ferroelectric Pca2_1 Hf₀.₅Zr₀.₅O₂(001) film sandwiched between Ta-terminated TaN(111) electrodes under short-circuit conditions, 8 cation planes thick, ordered alloy, rock-salt TaN strained to fit the film, abrupt single-domain model, polarization counted from cubic fluorite, with 1/2 O added and 1/2 H added for each outermost cation at its top interface, polarized away from the top interface, at the interface that the polarization points toward by r²SCAN+rVV10 (remark: not checked against measurements; an electrode reconstructed) => areal density of contacts from the film's O to the electrode's Ta 10.1 per nm², shortest length of contacts from the film's O to the electrode's Ta 2.01 Å, mean length of contacts from the film's O to the electrode's Ta 2.14 Å, areal density of contacts from the film's Zr to the electrode's Ta 16.4 per nm², shortest length of contacts from the film's Zr to the electrode's Ta 2.89 Å, mean length of contacts from the film's Zr to the electrode's Ta 3.36 Å